First-principles data

Formula; Space group; System; Theory; Result
Ni2V3N; P4_132; double counting: fixed, bands: pbesol, kelvin: 600; PBEsol+DMFT at 600 K with a fixed double counting, paramagnetic; "paramagnet's gap by DMFT 0.0 eV; mass enhancement by DMFT 1.36; electronic heat capacity coefficient γ by DMFT, per formula unit 20.5 mJ/(mol K²); paramagnet's largest lasting local moment along one axis by DMFT 0.24 μB; largest instantaneous local moment along one axis by DMFT 1.84 μB"
TiAl3O6; P1; double counting: following, bands: r2scan, kelvin: 1200; r2SCAN+DMFT at 1200 K, paramagnetic; "paramagnet's gap by DMFT 2.1 eV; paramagnet's largest lasting local moment along one axis by DMFT 0.98 μB; largest instantaneous local moment along one axis by DMFT 1.30 μB"